| crystal | space group | system | method | remark | result |
|---|---|---|---|---|---|
| InP | - | sodium interstitial (Na_{i}), q = +1, n_def = 1 × 10²⁰ cm⁻³, no scattering by free carriers | r2SCAN + T-matrix and Boltzmann transport | this method missed its lab check on dopants that give free carriers; the defect's scattering is probably a little low | lattice thermal conductivity suppression (1 − κL/κL,0) at room temperature 46 %; thermal resistivity increment ΔW (300 K) 13 m K/kW |
| cubic BAs | - | nickel replacing boron (Ni_{B}), q = +1, n_def = 1 × 10²⁰ cm⁻³, no scattering by free carriers | PBEsol (partly with r2SCAN force constants) + T-matrix and Boltzmann transport | the same calculation in r2SCAN missed its lab check on dopants that give free carriers; rough, as its electronic state depends on the k-points; the force constants are rough; sensitive to a small gap between the defect's levels | lattice thermal conductivity suppression (1 − κL/κL,0) at room temperature 93 %; thermal resistivity increment ΔW (300 K) 10 m K/kW |
| ZnTe | F-43m | Sn on Te's site, charge -2, no free-carrier scattering, 1e20 defects/cm³ | r2SCAN + T-matrix and Boltzmann transport | this method missed its lab check on dopants that give free carriers; the defect's scattering is probably a little low; the change in the bonds probably reaches beyond the atoms calculated | lattice thermal conductivity suppression (1 − κL/κL,0) at room temperature 24 %; thermal resistivity increment ΔW (300 K) 18 m K/kW |
| β-Si3N4 | - | potassium replacing silicon (K_{Si}), defect charge -3, off-center K resembling an interstitial next to a vacancy, scattering by free carriers excluded, 1e20 defects per cm³, mean over crystal directions | PBEsol (partly with r2SCAN force constants) + T-matrix and Boltzmann transport | the same calculation in r2SCAN missed its lab check on dopants that give free carriers; the defect's scattering is probably a little low; this method makes the pure crystal's conductivity far too high; a defect's relative effect may be much too large; rough, as a distortion around the defect is nearly unstable | lattice thermal conductivity suppression (1 − κL/κL,0) at room temperature 61 % |
| GaInZnO4 | No. 160 | tungsten replacing indium (W_{In}), ordered cell, defect charge +2, 1 unpaired e⁻, free-carrier scattering omitted, nd = 1e20 cm⁻³, isotropic average | HSE06 (partly with r2SCAN force constants) + T-matrix and Boltzmann transport | the same calculation in r2SCAN missed its lab check on dopants that give free carriers; the defect's scattering is probably a little low; leaves out scattering by the defect's spin or reorientation; the change in the bonds probably reaches beyond the atoms calculated; the real, disordered material conducts heat much less well; probably a little high, from the phonon mesh | lattice thermal conductivity suppression (1 − κL/κL,0) at room temperature 22 %; thermal resistivity increment ΔW (300 K) 12 m K/kW |
| β-Ga2O3 | C2/m | Cr on Ga's site, octahedral Ga site, charge +1, 2 unpaired electrons, no free-carrier scattering, 1e20 defects/cm³, averaged over directions | PBEsol (partly with r2SCAN force constants) + T-matrix and Boltzmann transport | the same calculation in r2SCAN missed its lab check on dopants that give free carriers; the defect's scattering is probably a little low; leaves out scattering by the defect's spin or reorientation; the change in the bonds probably reaches beyond the atoms calculated; probably a little high, from the phonon mesh; sensitive to a small gap between the defect's levels | lattice thermal conductivity suppression (1 − κL/κL,0) at room temperature 10 %; thermal resistivity increment ΔW (300 K) 6.7 m K/kW |